{"compound": "Ag3Ca4Cu3Ga2", "space_group": "No. 166", "system": "2 + 2 superlattice", "method": "r2SCAN+SOC", "density of states within about 0.4 eV of the Fermi level [states/eV per atom]": 0.458}
{"compound": "Nb4S3Se3", "space_group": "No. 2", "system": "2 + 2 superlattice", "method": "TASK", "remark": "doubtful: the cells may differ in a second way, such as a distortion that only some of them made, so their differences needn't come from the stated change", "density of states within about 0.4 eV of the Fermi level [states/eV per atom]": 0.400}
{"compound": "CaCdGa3", "space_group": "I-4m2", "method": "HISS", "density of states within about 0.4 eV of the Fermi level [states/eV per atom]": 0.176}
{"compound": "S4Se3Sn4Te", "space_group": "No. 156", "method": "HSE06+D3(BJ)", "density of states within about 0.4 eV of the Fermi level [states/eV per atom]": 0.120}
{"compound": "Mn2CoNiSi2", "space_group": "Pmc21", "system": "1 + 1 superlattice", "method": "optB88-vdW", "density of states within about 0.4 eV of the Fermi level [states/eV per atom]": 0.711, "spin polarisation near the Fermi level [%]": -11.76, "largest spin moment on one atom [μB]": 2.526}
{"compound": "La2ZnCdSi2", "space_group": "Imm2", "system": "1 + 1 superlattice", "method": "WC", "density of states within about 0.4 eV of the Fermi level [states/eV per atom]": 0.663}
{"compound": "MnNb5", "space_group": "No. 65", "method": "LDA (VWN)", "density of states within about 0.4 eV of the Fermi level [states/eV per atom]": 1.058}
{"compound": "B2 RuV", "method": "GGA-PBEsol", "density of states within about 0.4 eV of the Fermi level [states/eV per atom]": 1.616}
{"compound": "Cd3Ir3Nb2", "space_group": "No. 166", "system": "2 + 2 superlattice", "method": "GGA-PBEsol", "density of states within about 0.4 eV of the Fermi level [states/eV per atom]": 0.512}
{"compound": "Co2MnSn", "space_group": "No. 123", "method": "HSE03", "density of states within about 0.4 eV of the Fermi level [states/eV per atom]": 0.471, "spin polarisation near the Fermi level [%]": -43.34, "largest spin moment on one atom [μB]": 4.040, "experiment": "Co2MnSn (L2_1, Fm-3m): ordered moment 4 μB (for Mn)"}
{"compound": "YErPd2As2P2", "space_group": "P4mm", "system": "1 + 1 superlattice", "method": "HSE", "remark": "doubtful", "density of states within about 0.4 eV of the Fermi level [states/eV per atom]": 0.517, "spin polarisation near the Fermi level [%]": 6.68}
{"compound": "CCa3Mg", "space_group": "No. 221", "method": "GGA-PBEsol", "density of states within about 0.4 eV of the Fermi level [states/eV per atom]": 0.973, "shear modulus (Hill average) [GPa]": 19.41, "Young's modulus (Hill average) [GPa]": 50.01, "elastic constant C11 [GPa]": 83.89, "elastic constant C12 [GPa]": 17.15, "elastic constant C44 [GPa]": 13.29}
{"compound": "osbornite (NTi)", "method": "DFT-LDA", "density of states within about 0.4 eV of the Fermi level [states/eV per atom]": 0.422}
{"compound": "Ga4NdSb2Y", "space_group": "No. 123", "system": "2 + 2 superlattice", "method": "GGA-PBEsol", "remark": "doubtful: the cells may be in different spin or electronic states, so their differences needn't come from the stated change", "density of states within about 0.4 eV of the Fermi level [states/eV per atom]": 1.333, "spin polarisation near the Fermi level [%]": 67.83}
{"compound": "Ga4LaPt4Y", "space_group": "No. 99", "system": "1 + 1 superlattice", "method": "GGA-PBEsol", "density of states within about 0.4 eV of the Fermi level [states/eV per atom]": 0.561}
{"compound": "ReTe4W", "space_group": "No. 187", "system": "1 + 1 superlattice", "method": "r2SCAN+rVV10", "density of states within about 0.4 eV of the Fermi level [states/eV per atom]": 0.300, "spin polarisation near the Fermi level [%]": 53.00, "largest spin moment on one atom [μB]": 0.979}
{"compound": "Sb3TeS", "space_group": "P2/m", "system": "1 + 1 superlattice", "method": "HSE", "density of states within about 0.4 eV of the Fermi level [states/eV per atom]": 0.306}
{"compound": "Mo2Se4Te4TiV", "space_group": "No. 156", "system": "2 + 2 superlattice", "method": "rev-vdW-DF2", "density of states within about 0.4 eV of the Fermi level [states/eV per atom]": 0.465, "spin polarisation near the Fermi level [%]": -9.90, "largest spin moment on one atom [μB]": 0.807}
{"compound": "CoIn2", "space_group": "P4/mmm", "method": "HSE", "density of states within about 0.4 eV of the Fermi level [states/eV per atom]": 0.415}
{"compound": "CuGeAsTe", "space_group": "R3m", "method": "HSE", "density of states within about 0.4 eV of the Fermi level [states/eV per atom]": 0.190}
{"compound": "L12 Al3Ti", "method": "OFR2", "density of states within about 0.4 eV of the Fermi level [states/eV per atom]": 0.552}
{"compound": "Au2CoCu2In2Ni", "space_group": "No. 47", "system": "2 + 2 superlattice", "method": "r²SCAN", "remark": "not the ground state", "density of states within about 0.4 eV of the Fermi level [states/eV per atom]": 0.384, "spin polarisation near the Fermi level [%]": -11.69, "largest spin moment on one atom [μB]": 1.888}
{"compound": "RhSbTa6", "space_group": "No. 115", "system": "2 + 2 superlattice", "method": "HSE", "density of states within about 0.4 eV of the Fermi level [states/eV per atom]": 0.552}
{"compound": "CoFeGe2Y", "space_group": "No. 119", "method": "r²SCAN", "density of states within about 0.4 eV of the Fermi level [states/eV per atom]": 0.562}
{"compound": "As2Fe2NSr2", "space_group": "No. 12", "method": "GGA-PBEsol", "density of states within about 0.4 eV of the Fermi level [states/eV per atom]": 0.624}
{"compound": "Ca2Cu3Ga", "space_group": "No. 166", "method": "GGA-PBEsol", "density of states within about 0.4 eV of the Fermi level [states/eV per atom]": 0.497}
{"compound": "Pt2Sc3Ti", "space_group": "No. 123", "method": "WC", "density of states within about 0.4 eV of the Fermi level [states/eV per atom]": 0.964}
{"compound": "Zn3Ir3Co2", "space_group": "Pmmn", "system": "2 + 2 superlattice", "method": "HSE", "remark": "doubtful: the cell isn't fully relaxed", "density of states within about 0.4 eV of the Fermi level [states/eV per atom]": 0.400, "spin polarisation near the Fermi level [%]": -2.99, "largest spin moment on one atom [μB]": 2.198}
{"compound": "Cu3Au-type Pt3Sn", "method": "rVV10", "density of states within about 0.4 eV of the Fermi level [states/eV per atom]": 0.345}
{"compound": "AuPd", "space_group": "No. 221", "system": "1 + 1 superlattice", "method": "TPSS", "remark": "doubtful: the average over energy may be far from the value at the Fermi level itself, and can even change the other way", "density of states within about 0.4 eV of the Fermi level [states/eV per atom]": 0.833}
{"compound": "Sc2Ni8ZnAu", "space_group": "P-4m2", "system": "2 + 2 superlattice", "method": "WC", "density of states within about 0.4 eV of the Fermi level [states/eV per atom]": 0.944}
{"compound": "CuNi3", "space_group": "No. 44", "method": "r²SCAN", "density of states within about 0.4 eV of the Fermi level [states/eV per atom]": 1.058, "spin polarisation near the Fermi level [%]": -68.48, "largest spin moment on one atom [μB]": 0.626}